Crystal & Symmetry & Functional & Enthalpy of formation [eV atom⁻¹] \\
\hline
Ca$_8$CuPd$_2$ & Cm & r²SCAN & -0.2 \\